{"compound": "2H-AlN", "system": "point defect As_Al, -1 charge state with 1 unpaired spin, without phonon-carrier scattering, isotropic average", "method": "HSE06 (partly with r²SCAN force constants) + T-matrix and Boltzmann transport", "remark": "the same calculation in r2SCAN missed its lab check on dopants that give free carriers; the defect's scattering is probably a little low; leaves out scattering by the defect's spin or reorientation; from a small supercell, whose images affect the defect strongly", "threshold defect concentration (lowering the lattice thermal conductivity at 300 K by 10%) [cm⁻³]": 2e+18, "threshold defect concentration (lowering the lattice thermal conductivity at 300 K by 50%) [cm⁻³]": 3.1e+19}
{"compound": "zincblende SiC", "system": "point defect Cu_Si, q = -1, 2S = 2, no scattering by free electrons or holes", "method": "r²SCAN + T-matrix and Boltzmann transport", "remark": "this method missed its lab check on dopants that give free carriers; the defect's scattering is probably a little low; leaves out scattering by the defect's spin or reorientation; may not be converged in the phonon mesh; rough, as its electronic state depends on the k-points; sensitive to a small gap between the defect's levels", "threshold defect concentration (lowering the lattice thermal conductivity at 300 K by 10%) [cm⁻³]": 9.8e+17, "threshold defect concentration (lowering the lattice thermal conductivity at 300 K by 50%) [cm⁻³]": 2.3e+19}
{"compound": "wurtzite InN", "system": "point defect Hf_In, charge state +1, free-carrier scattering neglected, directionally averaged", "method": "PBEsol (partly with r²SCAN force constants) + T-matrix and Boltzmann transport", "remark": "the same calculation in r2SCAN missed its lab check on dopants that give free carriers; the defect's scattering is probably a little low; the host's gap nearly or wholly closes in this functional", "threshold defect concentration (lowering the lattice thermal conductivity at 300 K by 10%) [cm⁻³]": 3.9e+19, "threshold defect concentration (lowering the lattice thermal conductivity at 300 K by 50%) [cm⁻³]": 4.8e+20}
{"compound": "AlSb", "space_group": "F-43m", "system": "interstitial Mg, charge +2, no free-carrier scattering", "method": "r²SCAN + T-matrix and Boltzmann transport", "remark": "this method missed its lab check on dopants that give free carriers; the defect's scattering is probably a little low", "threshold defect concentration (lowering the lattice thermal conductivity at 300 K by 10%) [cm⁻³]": 9.9e+18, "threshold defect concentration (lowering the lattice thermal conductivity at 300 K by 50%) [cm⁻³]": 1.7e+20}
{"compound": "ZnInGaO4", "space_group": "R3m, rhombohedral", "system": "point defect Sr_Ga, ordered host, defect charge -1, carrier scattering of phonons omitted, direction-averaged", "method": "PBEsol (partly with r²SCAN force constants) + T-matrix and Boltzmann transport", "remark": "the same calculation in r2SCAN missed its lab check on dopants that give free carriers; the defect's scattering is probably a little low; the real, disordered material conducts heat much less well", "threshold defect concentration (lowering the lattice thermal conductivity at 300 K by 10%) [cm⁻³]": 2.4e+19, "threshold defect concentration (lowering the lattice thermal conductivity at 300 K by 50%) [cm⁻³]": 6.8e+20}